Calculated properties

crystal; space group; system; method; remark; result
cobalt disilicide (CoSi2); Fm-3m, cubic; glide on (111) with slip vector 1/2[1-10], interplanar spacing 1.53 Å at the slip plane; RPBE on r²SCAN geometries; not checked against measurements; unstable stacking-fault energy, also relaxed sideways 1318 mJ/m²
Ti2AlC; P63/mmc; slip by 1/3[11-20] on (0001), between atomic planes 2.28 Å apart; LDA on r²SCAN geometries; not checked against measurements; unstable stacking-fault energy, also relaxed sideways 708 mJ/m²
aluminum monophosphide (AlP); F-43m, cubic; glide on (111) with slip vector 1/2[1-10], glide-type plane, not shuffle; LDA on r²SCAN geometries; not checked against measurements; unstable stacking-fault energy, also relaxed sideways 1463 mJ/m²
cadmium(II) sulfide (CdS); P6_3mc, hexagonal; glide on (10-10) with slip vector 1/3[-12-10], interplanar spacing 2.40 Å at the slip plane; LDA on r²SCAN geometries; not checked against measurements; γ_usf with in-plane atomic positions held fixed and relaxation along the plane normal 585 mJ/m²
nickel disilicide (NiSi2); Fm-3m, cubic; slip along [100] on the (001) plane, glide-plane interlayer distance 1.31 Å, compressed 3% perpendicular to the slip plane, enthalpy at that constant normal stress; RPBE on r²SCAN geometries; not checked against measurements; unstable stacking-fault energy, also relaxed sideways 1458 mJ/m²
carborundum (SiC); P6_3mc, hexagonal; glide on (0001) with slip vector 1/3[2-1-10], 4H polytype, slip between the widely spaced planes (shuffle set), 2% biaxial compressive in-plane strain; r²SCAN; not checked against measurements; "unstable stacking-fault energy, also relaxed sideways 3941 mJ/m²; normalised shear displacement at the peak of the γ-line, relaxed laterally and along the normal 0.5"
zinc(II) sulfide (ZnS); F-43m, cubic; glide on (111) with slip vector 1/6[11-2], glide-type plane, not shuffle; PBEsol on r²SCAN geometries; not checked against measurements; "γ_usf with in-plane atomic positions held fixed and relaxation along the plane normal 805 mJ/m²; γ-surface energy at the full slip vector, atoms relaxed only perpendicular to the slip plane 12.7 mJ/m²"
indium monophosphide (InP); P6_3mc, hexagonal; glide on (10-10) with slip vector 1/3[-12-10], interplanar spacing 2.41 Å at the slip plane; HSE06 on r²SCAN geometries; not checked against measurements; unstable stacking-fault energy, also relaxed sideways 993 mJ/m²